Computed values

a-HfO2 (6.7 OH/nm²), reaction O-H* + Hf(MeCp)2Me2 → O-Hf(MeCp)2Me* + CH4 (Hf(MeCp)2Me2 = dimethylbis(methylcyclopentadienyl)hafnium) at a full inhibitor layer of acetic acid (bound by AcOH + OH* → C2H3O2* + H2O; 6.7 per nm²), less one molecule per cell,, 1.19 nm² cell, gas at 10 Pa | transition-state theory on r²SCAN+rVV10 (remark: not checked against measurements; a surface atom is drawn up, over an unknown barrier; one patch of a glass that a learned potential made; with estimated vibrations) | Arrhenius activation energy of desorption of the gaseous product (250 °C): 0.01 eV | log10 of the prefactor of desorption of the gaseous product in s⁻¹ (250 °C): 12.9 | log10 of the rate constant of desorption of the gaseous product in s⁻¹ (250 °C): 12.8
gas-phase dissociative electron attachment e⁻ + Rh(MeCp)(cod) → Rh(MeCp)⁻ + cod, cod: 1,5-cyclooctadiene | PBE0-D3(BJ)//ωB97X-D3(BJ) (remark: not checked against measurements) | thermochemical threshold energy at 0 K: 3.06 eV